DFT results

rVV10 run on ordered Hf0.2Zr0.8Se2 (No. 164) finished: volume = 26.0 Å³/atom